{"compound": "chalcopyrite ZnGeSb2", "system": "temperature: 300", "method": "Boltzmann equation in PET-MAD, on a structure that the potential relaxed and DFT didn't", "κC/(κP + κC) at room temperature (phonon BTE, ML potential) [%]": 0.78, "proportion of heat-carrying phonon scattering due to 4-phonon interactions at room temperature (Peierls-Boltzmann equation, machine-learning force field) [%]": 11.8, "cutoff MFP giving half of the total lattice thermal conductivity at room temperature by the BTE with a machine-learned force field [nm]": 277.8, "κph(300 K) along a from Boltzmann transport with a machine-learned force field [W m⁻¹ K⁻¹]": 17.94, "MLIP-BTE κl ∥ b at room temperature [W m⁻¹ K⁻¹]": 17.94, "lattice thermal conductivity along [001] at room temperature obtained by solving the BTE with MLIP force constants [W m⁻¹ K⁻¹]": 17.23}
{"compound": "orthorhombic BaSi2", "space_group": "Pbcm, no. 57", "system": "temperature: 300", "experiment": "BaSi2 (Pnma): thermal conductivity 1.55 W/(m K) (293 K)", "method": "Boltzmann equation in PET-MAD, on a structure that the potential relaxed and DFT didn't", "κC/(κP + κC) at room temperature (phonon BTE, ML potential) [%]": 8.32, "proportion of heat-carrying phonon scattering due to 4-phonon interactions at room temperature (Peierls-Boltzmann equation, machine-learning force field) [%]": 7.2, "cutoff MFP giving half of the total lattice thermal conductivity at room temperature by the BTE with a machine-learned force field [nm]": 38.2, "κph(300 K) along a from Boltzmann transport with a machine-learned force field [W m⁻¹ K⁻¹]": 0.82, "MLIP-BTE κl ∥ b at room temperature [W m⁻¹ K⁻¹]": 1.31, "lattice thermal conductivity along [001] at room temperature obtained by solving the BTE with MLIP force constants [W m⁻¹ K⁻¹]": 1.08}
{"compound": "La3Th9Sb13Te3", "space_group": "R3", "system": "temperature: 300", "method": "Boltzmann equation in PET-MAD, on a structure that the potential relaxed and DFT didn't", "κC/(κP + κC) at room temperature (phonon BTE, ML potential) [%]": 11.59, "proportion of heat-carrying phonon scattering due to 4-phonon interactions at room temperature (Peierls-Boltzmann equation, machine-learning force field) [%]": 4.2, "cutoff MFP giving half of the total lattice thermal conductivity at room temperature by the BTE with a machine-learned force field [nm]": 28.2, "κph(300 K) along a from Boltzmann transport with a machine-learned force field [W m⁻¹ K⁻¹]": 1.25, "MLIP-BTE κl ∥ b at room temperature [W m⁻¹ K⁻¹]": 1.25, "lattice thermal conductivity along [001] at room temperature obtained by solving the BTE with MLIP force constants [W m⁻¹ K⁻¹]": 1.40}